Computed values

| Formula | Symmetry | Case | Functional | Result |
|---|---|---|---|---|
| InGaAl₂P₄ | Pmm2, No. 25 | Ru_{Ga} defect, 1 in 4 | r2SCAN+rVV10 | net spin moment of the cell 1 μB; largest spin moment on one atom 0.426 μB |
| LaRuSi2 | P21/m | (010) surface, 8.2 Å film | r2SCAN | density of states within about 0.2 eV of the Fermi level 0.499 states/eV per atom |